DFT results

A (001)-oriented surface of monoclinic Dy2 O6 S1 [C2/c] (Dy-terminated, with O beneath, from the bulk band edges) was studied in r²SCAN (remark: 4f levels left out), where its ionization energy equals 5.75 eV.
The point defect Va_Ge in orthorhombic Ge1 Mg2 N4 Si1 [Pmn21] was studied in r²SCAN with HSE06 band edges, where its number of unpaired electrons (q = +4) equals 0.00, its number of unpaired electrons (q = +3) equals 1, its number of unpaired electrons (q = +2) equals 0.00, its number of unpaired electrons (q = +1) equals 1, its number of unpaired electrons (q = 0) equals 0.00 and its number of unpaired electrons (q = -1) equals 3.
Within HSE, a (001)-oriented surface of monoclinic Mo1 N3 Y1 [C2/c] (N-terminated, with 2 N beneath, from the bulk band edges) is found to have a CBM depth below vacuum of 3.55 eV.
A (110)-oriented surface of monoclinic Cu2 Ga2 S1 Te3 [C2] (Te-terminated, with Ga beneath, from the bulk band edges) was studied in HSE, where its ionization energy equals 5.27 eV.
The point defect Sb_Sn in orthorhombic O8 Sn3 Ti1 [Immm] (Wyckoff site 2b, x = 0, y = 0.5, z = 0.5) was studied in r²SCAN with HSE06 band edges (remark: further charges may be stable), where its spectral width of the emission at T = 300 K (h⁺ capture, initial q = 0) equals 0.56 eV.
Within r²SCAN+rVV10 with HSE06 band edges, the point defect Nb_Mo in orthorhombic Mo1 S4 W1 [Amm2] is found to have a (0/-) acceptor level above the valence band of 0.10 eV and a (0/-) acceptor level below the conduction band of 1.43 eV.
B migration by the vacancy mechanism in CeOs2B2 [Fddd] (path: the easiest) was studied in r²SCAN on a learned potential's paths, where its migration energy ΔE_m equals 3.30 eV.
monoclinic C1 N2 Y6 [C2/m] was studied in r²SCAN+rVV10, where its single-layer thickness (outermost atoms, center to center) equals 2.77 Å, its interlayer spacing in the crystal equals 5.96 Å and its shortest distance between atoms in adjacent layers equals 3.84 Å.